{"formula": "monoclinic ordered Ga₂Se₂.₅S₀.₅", "sg": "Cm, no. 8", "xc": "rVV10", "calculated bandgap [eV]": 0.3}
{"formula": "trigonal S1 Se3 Si1 Sn1", "sg": "P3m1, no. 156", "case": "at the lattice parameters of SnGeSSe₃", "xc": "rVV10", "calculated bandgap [eV]": 0.2}